First-principles data

* barium zinc tungsten oxide Ba2ZnWO6 in Fm-3m, no. 225: DFT (r2SCAN) shear modulus 61.9 GPa, Young's modulus 162 GPa
* lutetium titanium carbide LuTi4C5 in R-3m, no. 166: DFT (r2SCAN) shear modulus 157 GPa, Young's modulus 385 GPa
* magnesium osmium iridium silicide Mg2Os4IrSi3 in R3m, no. 160: DFT (r2SCAN) shear modulus 121 GPa, Young's modulus 312 GPa
* Mg-Pd-Cd compound MgPd2Cd in I4/mmm, no. 139: DFT (r2SCAN) shear modulus 46 GPa, Young's modulus 122 GPa
* CrHoTeO6 in P-31c, no. 163: r2SCAN+U shear modulus 84 GPa, Young's modulus 216 GPa
* NbReSi in P-62m: DFT (r2SCAN) shear modulus 133.9 GPa, Young's modulus 343 GPa
* Ce6GdTh in I4mm: DFT (r2SCAN) shear modulus 24.8 GPa, Young's modulus 50 GPa
* Yb3Tl in Pm-3m: DFT (r2SCAN) shear modulus 21.5 GPa, Young's modulus 53 GPa
* scandium niobium nitride ScNbN2 in P6_3/mmc, no. 194: DFT (PBE) shear modulus 189.6 GPa, Young's modulus 458 GPa
* Nd-Cu-Zn compound Nd2CuZn in Pm-3m, no. 221: DFT (r2SCAN) shear modulus 27 GPa, Young's modulus 70 GPa
* molybdenum copper silicide MoCuSi2 in P4/nmm, no. 129: DFT (r2SCAN) shear modulus 80 GPa, Young's modulus 209 GPa
* barium uranium oxide BaUO4 in R-3m, no. 166: DFT (r2SCAN) shear modulus 33 GPa, Young's modulus 91 GPa
* CoW4C2P2 in P-4m2, no. 115: DFT (r2SCAN) shear modulus 140 GPa, Young's modulus 363 GPa
* Tl2PtS2 in Pbam: DFT (r2SCAN) shear modulus 9 GPa, Young's modulus 26 GPa
* Cs-Rb-Ag-Au compound Cs2Rb3AgAu4 in R-3m, no. 166: r2SCAN+rVV10 shear modulus 9 GPa, Young's modulus 22 GPa
* calcium lanthanum cobalt carbide CaLa3Co3C3 in Amm2, no. 38: DFT (r2SCAN) shear modulus 33 GPa, Young's modulus 86 GPa